DFT results

## BaLi<sub>2</sub>O<sub>2</sub> in I4<sub>1</sub>/amd
r²SCAN results
volume: 15.8 Å³ per atom

## In<sub>2</sub>GaBN<sub>4</sub> in R3m
HSE06 results
volume: 12.0 Å³ per atom